Computed values

An In atom (with a share of the trapped electrons; neighbours O at 2.02, 2.08 and 2.51 Å; nearest metal In at 2.72 Å; 2.62 Å from the defect) at an O vacancy holding one H (charge -1; as H on metal; the missing O was bonded to 2 In and 2 Ga; nearest metals Ga at 1.9 Å, Ga at 2.4 Å, In at 2.5 Å, In at 2.6 Å and In at 2.7 Å) in amorphous indium gallium oxide with an atomic In:Ga ratio of 1:2 was studied in HSE06 ΔSCF on r²SCAN geometries (remark: not checked against measurements; a learned potential made the glass; metals trap two of the electrons, and in HSE06 such forms are almost never as stable as charge +1; without the cell's charged background, about 0.2 eV higher per unit of positive charge), where its In 3d core-level shift (CLS) from the mean In binding energy in the pristine film equals -0.23 eV. An In atom (with a share of the trapped electrons; neighbours O at 2.12, 2.13, 2.22, 2.28 and 2.52 Å; nearest metal Zn at 2.67 Å; 1.97 Å from the defect) at an O vacancy (charge 0; the missing O was bonded to 2 In and 2 Zn; nearest metals In at 2.0 Å, Zn at 2.0 Å, Zn at 2.1 Å, In at 2.4 Å and Zn at 3.4 Å) in amorphous indium zinc oxide with an atomic In:Zn ratio of 1:2 was studied in r²SCAN ΔSCF (remark: not checked against measurements; a learned potential made the glass; it may ionize in a larger cell), where its In 3d core-level shift (CLS) from the mean In binding energy in the pristine film equals -0.59 eV. Within LAK ΔSCF on r²SCAN geometries, an In atom (neighbours O at 2.12, 2.19, 2.20, 2.21 and 2.26 Å; H at 2.06 Å; nearest metal In at 3.22 Å; 2.06 Å from the defect) at interstitial H (charge -1; as H on metal; nearest metals In at 2.1 Å, In at 2.1 Å, Zn at 2.7 Å, Ga at 2.7 Å and In at 2.7 Å) in amorphous form of InGaZnO4 (remark: not checked against measurements; a learned potential made the glass; usually not the lowest form at this charge; without the cell's charged background, about 0.2 eV higher per unit of positive charge) is found to have an In 3d core-level shift (CLS) from the mean In binding energy in the pristine film of 0.14 eV. Within LAK ΔSCF on r²SCAN geometries, an In atom (neighbours O at 2.03, 2.06, 2.11, 2.18 and 2.28 Å; nearest metal Ga at 3.30 Å; 2.76 Å from the defect) at interstitial H (charge +1; as a hydroxyl; nearest metals In at 2.7 Å, Ga at 2.7 Å, In at 2.7 Å, In at 2.8 Å and In at 2.9 Å) in amorphous 4:1:1 indium-gallium-zinc oxide (remark: not checked against measurements; a learned potential made the glass; without the cell's charged background, about 0.2 eV higher per unit of positive charge) is found to have an In 3d core-level shift (CLS) from the mean In binding energy in the pristine film of 0.51 eV. An In atom (neighbours O at 2.01, 2.11, 2.11, 2.14 and 2.24 Å; nearest metal Zn at 3.17 Å; 2.41 Å from the defect) at interstitial H (charge +1; as a hydroxyl; nearest metals In at 2.4 Å, Ga at 2.5 Å, Ga at 2.6 Å, Ga at 2.8 Å and Ga at 3.0 Å) in amorphous 1:4:1 indium-gallium-zinc oxide was studied in r²SCAN ΔSCF (remark: not checked against measurements; a learned potential made the glass; without the cell's charged background, about 0.2 eV higher per unit of positive charge), where its In 3d core-level shift (CLS) from the mean In binding energy in the pristine film equals 0.25 eV. Within r²SCAN ΔSCF, an In atom (with a share of the trapped electrons; neighbours O at 2.09, 2.17, 2.19 and 2.38 Å; nearest metal In at 2.78 Å; 2.77 Å from the defect) at interstitial H (charge -1; as a hydroxyl; nearest metals Zn at 2.4 Å, In at 2.6 Å, In at 2.8 Å, In at 2.9 Å and In at 3.1 Å) in amorphous 5:1:6 indium-gallium-zinc oxide (remark: not checked against measurements; a learned potential made the glass; metals trap two of the electrons, and in HSE06 such forms are almost never as stable as charge +1; includes a lasting rearrangement of the glass; without the cell's charged background, about 0.2 eV higher per unit of positive charge) is found to have an In 3d core-level shift (CLS) from the mean In binding energy in the pristine film of -0.11 eV. An In atom (neighbours O at 2.10, 2.13, 2.21, 2.23, 2.24 and 2.27 Å; nearest metal In at 3.19 Å) in amorphous 10:1:1 indium-gallium-zinc oxide (non-defective cell, melt-quench realization 4) was studied in LAK ΔSCF on r²SCAN geometries (remark: not checked against measurements; a learned potential made the glass), where its In 3d core-level shift (CLS) from the mean In binding energy in the pristine film equals -0.11 eV. An In atom (neighbours O at 2.09, 2.12, 2.21 and 2.23 Å; H at 1.74 Å; nearest metal Zn at 3.28 Å; 1.74 Å from the defect) at interstitial H (charge -1; as H on metal; nearest metals In at 1.7 Å, Zn at 2.3 Å, Ga at 3.0 Å, In at 3.4 Å and In at 3.4 Å) in amorphous 2:1:1 indium-gallium-zinc oxide was studied in HSE06 ΔSCF on r²SCAN geometries (remark: not checked against measurements; a learned potential made the glass; usually not the lowest form at this charge; without the cell's charged background, about 0.2 eV higher per unit of positive charge), where its In 3d core-level shift (CLS) from the mean In binding energy in the pristine film equals -0.57 eV. An In atom (with a share of the trapped electrons; neighbours O at 2.13, 2.18, 2.19 and 2.32 Å; nearest metal In at 2.72 Å; 3.2 Å from the defect) at interstitial H (charge -1; as a hydroxyl; nearest metals Zn at 2.4 Å, Ga at 2.5 Å, Zn at 3.0 Å, In at 3.2 Å and Ga at 3.3 Å) in amorphous 4:2:3 indium-gallium-zinc oxide was studied in HSE06 ΔSCF on r²SCAN geometries (remark: not checked against measurements; a learned potential made the glass; it may ionize in a larger cell; metals trap two of the electrons, and in HSE06 such forms are almost never as stable as charge +1; includes a lasting rearrangement of the glass; without the cell's charged background, about 0.2 eV higher per unit of positive charge), where its In 3d core-level shift (CLS) from the mean In binding energy in the pristine film equals -0.50 eV. The point defect Ge(In) in c-indium oxide (charge +1, on the In site with 6 O at 2.18 Å, atom: In with 6 O at 2.11 to 2.29 Å, 3.3 Å from the defect) was studied in HSE06 ΔSCF on r²SCAN geometries (remark: such values missed their lab check, which had only other elements), where its In 3d XPS chemical shift vs. the equivalent site in the defect-free crystal equals 0.45 eV and its In 3d core-level shift with respect to the site-averaged pristine bulk value equals 0.46 eV. An In atom (neighbours O at 2.10, 2.13, 2.13, 2.14 and 2.15 Å; nearest metal Zn at 2.97 Å) in amorphous 2:1:2 indium-gallium-zinc oxide (non-defective cell, melt-quench realization 3) was studied in HSE06 ΔSCF on r²SCAN geometries (remark: not checked against measurements; a learned potential made the glass), where its In 3d core-level shift (CLS) from the mean In binding energy in the pristine film equals -0.25 eV. Within HSE06 ΔSCF on r²SCAN geometries, an In atom (neighbours O at 2.03, 2.03, 2.14, 2.23 and 2.23 Å; nearest metal Ga at 3.05 Å; 2.49 Å from the defect) at an O vacancy (charge +2; the missing O was bonded to 2 In and 2 Zn; nearest metals Zn at 2.2 Å, In at 2.4 Å, In at 2.5 Å, Zn at 2.7 Å and Ga at 3.4 Å) in amorphous In-Ga-Zn oxide (In:Ga:Zn = 3:1:1) (remark: not checked against measurements; a learned potential made the glass; without the cell's charged background, about 0.2 eV higher per unit of positive charge) is found to have an In 3d core-level shift (CLS) from the mean In binding energy in the pristine film of 0.38 eV. An In atom (with a share of the trapped electrons; neighbours O at 2.11, 2.23, 2.27 and 2.43 Å; nearest metal In at 2.82 Å; 4.17 Å from the defect) at interstitial H (charge -1; as a hydroxyl; nearest metals In at 2.4 Å, In at 2.6 Å, In at 2.6 Å, Ga at 2.7 Å and In at 3.0 Å) in amorphous 5:1:3 indium-gallium-zinc oxide was studied in r²SCAN ΔSCF (remark: not checked against measurements; a learned potential made the glass; the structure isn't a minimum in HSE06; it may ionize in a larger cell; metals trap two of the electrons, and in HSE06 such forms are almost never as stable as charge +1; without the cell's charged background, about 0.2 eV higher per unit of positive charge), where its In 3d core-level shift (CLS) from the mean In binding energy in the pristine film equals -0.43 eV. Within r²SCAN ΔSCF, an In atom (neighbours O at 2.09, 2.10 and 2.17 Å; H at 1.75 Å; nearest metal In at 3.42 Å; 1.75 Å from the defect) at interstitial H (charge -1; as H on metal; nearest metals In at 1.7 Å, In at 3.1 Å, In at 3.2 Å, Ga at 3.4 Å and Ga at 3.5 Å) in amorphous In-Ga-Zn oxide (In:Ga:Zn = 2:2:1) (remark: not checked against measurements; a learned potential made the glass; usually not the lowest form at this charge; includes a lasting rearrangement of the glass; without the cell's charged background, about 0.2 eV higher per unit of positive charge) is found to have an In 3d core-level shift (CLS) from the mean In binding energy in the pristine film of -0.05 eV. Within r²SCAN ΔSCF, an In atom (neighbours O at 2.06, 2.07, 2.10 and 2.15 Å; H at 1.87 Å; nearest metal In at 3.32 Å; 1.87 Å from the defect) at an O vacancy holding one H (charge -1; as H on metal; the missing O was bonded to 3 In and 1 Ga; nearest metals Ga at 1.6 Å, In at 1.7 Å, In at 2.3 Å, In at 2.5 Å and Ga at 3.7 Å) in amorphous 3:2:1 indium-gallium-zinc oxide (remark: not checked against measurements; a learned potential made the glass; it may ionize in a larger cell; metals trap two of the electrons, and in HSE06 such forms are almost never as stable as charge +1; without the cell's charged background, about 0.2 eV higher per unit of positive charge) is found to have an In 3d core-level shift (CLS) from the mean In binding energy in the pristine film of -0.05 eV. An In atom (neighbours O at 2.12, 2.16, 2.22, 2.23, 2.32 and 2.40 Å; nearest metal Zn at 3.01 Å) in amorphous In-Zn oxide (In:Zn = 1:3) (defect-free, quenched sample 1) was studied in LAK ΔSCF on r²SCAN geometries (remark: not checked against measurements; a learned potential made the glass), where its In 3d core-level shift (CLS) from the mean In binding energy in the pristine film equals 0.27 eV.